Calculated properties

Task: estimate the DFT-r2SCAN result for CaYPt10 [Pmmm].
Answer: electric field gradient (EFG) Vzz at calcium nuclei 3.32 ×10²¹ V/m², Ca quadrupolar asymmetry parameter ηQ 0.02, magnitude of the Ca quadrupole coupling constant 3.27 MHz, highest Ca NQR frequency 0.702 MHz, electric field gradient (EFG) Vzz at yttrium nuclei 10.2 ×10²¹ V/m² and Y quadrupolar asymmetry parameter ηQ 0.05

Task: estimate the DFT-r2SCAN result for Ca6PdIn5 [#71].
Answer: 4d orbital population per Pd atom (occupied states) 9.6, centroid of the occupied Pd 4d PDOS (EF = 0) -2.49 eV, 5s orbital population per In atom (occupied states) 1.6, centroid of the occupied In 5s PDOS (EF = 0) -5.26 eV, 5p orbital population per In atom (occupied states) 2.8 and centroid of the occupied In 5p PDOS (EF = 0) -1.55 eV

Q: What does DFT-r2SCAN give for Sr2Pd6Ge [#225]?
A: The average Sr Bader charge is 1.36 e, the average Pd Bader charge is -0.50 e and the average Ge Bader charge is 0.27 e.

Q: What does r2SCAN+rVV10 give for RbLiTiI6 [#149]?
A: The energy above hull (E_hull) is 60 meV atom⁻¹, the E_coh is 2.89 eV/atom, the volumetric mass density is 4.05 g/cm^3 and the formation energy per atom including spin-orbit coupling is -1.095 eV/atom.